Computed values

According to HSE06 on r2SCAN geometries, Au substituting for Ga at the Ga core of a 30° Shockley partial in GaAs (F$\bar{4}$3m) (Burgers vector 1/6⟨112⟩, line along ⟨110⟩, glide plane (111), core structure: glide set, with its core atoms paired along the line, one defect per 16.0 Å of line) (remark: the same calculation in r2SCAN missed its lab check in Si) has a binding energy to the dislocation (positive = attractive) for a mid-gap Fermi level, charge state 0 at the core and -1 in the bulk of 1.17 eV, a segregation energy to the dislocation for charge state +1, sign chosen so that positive means attraction of 1.96 eV and a segregation energy to the dislocation for charge state 0, sign chosen so that positive means attraction of 1.50 eV.
According to HSE06 on r2SCAN geometries, interstitial Li at the Si core of the Lomer edge dislocation in SiC (F-43m) (Burgers vector 1/2⟨110⟩, line along ⟨110⟩, glide plane (001), core structure: 5/7 ring, one defect per 12.3 Å of line) (remark: the same calculation in r2SCAN missed its lab check in Si; the crystal between the cell's cores is strongly sheared) has a defect–dislocation binding energy at E$_{F}$ = E$_{V}$ + 0.34 eV, positive for attraction of 1.58 eV and a defect–dislocation binding energy at E$_{F}$ = E$_{V}$ + 2.18 eV, positive for attraction of 1.58 eV.